Ta3Mn2Fe in P4/mmm, on the lattice of V3Mn2Fe; optB88-vdW+SOC; magnetic moment per atom: 0.05 Bohr magnetons per atom
KFe2IO6 in R3; r²SCAN+rVV10; magnetic moment per atom: 0.00 Bohr magnetons per atom